First-principles data

## nitrided 4H-SiC/SiO<sub>2</sub> stack with (0001) and (000-1) interfaces, interstitial H (charge 0; spin moment 1 μB; 2.1 Å into the 4H-SiC from the interface at the C face (000-1) of 4H-SiC; nearest its centre are H at 0.0 Å, C at 1.1 Å and C at 1.9 Å) in a stack
PBEsol on HSE06 geometries results
remark: atoms' shifts narrowly missed their lab check; one small model of the interface
defect-induced initial-state N 1s core-level shift for one atom 3.3 Å from the defect center: -0.01 eV
defect-induced initial-state C 1s core-level shift for one atom 3.3 Å from the defect center: 0.05 eV
defect-induced initial-state Si 2p core-level shift for one atom 3.4 Å from the defect center: 0.12 eV
defect-induced initial-state Si 2p core-level shift for one atom 3.5 Å from the defect center: 0.04 eV

## SiO2 on Si3N4, interstitial Si (charge +2; 6.8 Å into the amorphous Si3N4 from the interface; nearest its centre are Si at 0.0 Å, N at 1.7 Å and N at 1.7 Å) in a stack
PBEsol on HSE06 geometries results
remark: atoms' shifts narrowly missed their lab check; one small model of the interface; includes a wider rearrangement of the stack; a bond of the stack has broken
defect-induced initial-state N 1s core-level shift for one atom 2.8 Å from the defect center: 0.96 eV
defect-induced initial-state Si 2p core-level shift for one atom 2.9 Å from the defect center: 0.31 eV
initial-state Si 2p BE shift due to the defect for the atom with the lower of 2 distinct values 3.0 Å from its center: -0.06 eV
defect-induced Si 2p BE shift without final-state effects (one atom 3.0 Å from the defect center, higher signed value of the 2 site types there): 0.85 eV
initial-state Si 2p BE shift due to the defect for the atom with the lower of 2 distinct values 3.1 Å from its center: 0.16 eV
defect-induced Si 2p BE shift without final-state effects (one atom 3.1 Å from the defect center, higher signed value of the 2 site types there): 0.85 eV